Computed values

Formula  System  Method  Remark  Result
hydroxylated monoclinic HfO2 (001) with a bridging OH density of 7.6 nm⁻²  reaction O-H* + TiCl4 → O-TiCl3* + HCl (first ligand exchange), computational cell spanning 1.06 nm^2  transition-state theory on rev-vdW-DF2//r²SCAN+rVV10  r2SCAN+rVV10 missed its lab check on barriers; a lower path may exist  log10 of the rate constant of crossing the barrier in s⁻¹ (from the adsorbed state, 100 °C) -5.2; log10 of the rate constant of crossing the barrier in s⁻¹ (from the adsorbed state, 200 °C) -1.3; log10 of the rate constant of crossing the barrier in s⁻¹ (from the adsorbed state, 300 °C) 1.3; log10 of the rate constant of crossing the barrier in s⁻¹ (from the adsorbed state, 400 °C) 3.1
H-covered Ge(110) surface, apart from the reacting sites  reaction SnH3* + H* → SnH2* + H2(g) (elimination from an adsorbed fragment; the group's H leaves with the other site's H) at two bonded surface atoms (Ge-SnH3 and Ge-H), 1.36 nm² simulation cell  transition-state theory on HSE06-D3(BJ)//r²SCAN+rVV10 with a ωB97M-V cluster correction  not checked against measurements  log10 of the rate constant of crossing the barrier in s⁻¹ (300 °C) -3.0; log10 of the rate constant of crossing the barrier in s⁻¹ (400 °C) -0.6; log10 of the rate constant of crossing the barrier in s⁻¹ (500 °C) 1.1
(001)-oriented silicon with a chemisorbed hydrogen adlayer (2×1 reconstruction)  reaction Si(SiH3)4(g) + H* → Si(SiH3)3* + SiH4(g) (exchange with a surface group; the two bonds swap partners) at a surface Si atom, computational cell spanning 2.36 nm^2  transition-state theory on rev-vdW-DF2//r²SCAN+rVV10  not checked against measurements  log10 of the rate constant of crossing the barrier in s⁻¹ (from the adsorbed state, 400 °C) -6.3; log10 of the rate constant of crossing the barrier in s⁻¹ (from the adsorbed state, 600 °C) -2.1; log10 of the rate constant of crossing the barrier in s⁻¹ (from the adsorbed state, 800 °C) 0.6; log10 of the rate constant of crossing the barrier in s⁻¹ (from the adsorbed state, 1000 °C) 2.4
SiO2(101) (α-cristobalite, 4.9 single silanols/nm²)  reaction O-B(OEt)2* + H2O → O-B(OH)(OEt)* + EtOH (co-reactant's ligand exchange; following O-H* + B(OEt)3 → O-B(OEt)2* + EtOH; the grafted B is bonded to one O of the surface), computational cell spanning 1.63 nm^2  transition-state theory on RPBE//r²SCAN+rVV10  r2SCAN+rVV10 missed its lab check on barriers  log10 of the rate constant of crossing the barrier in s⁻¹ (from the adsorbed state, 300 °C) 4.7; log10 of the rate constant of crossing the barrier in s⁻¹ (from the adsorbed state, 400 °C) 5.7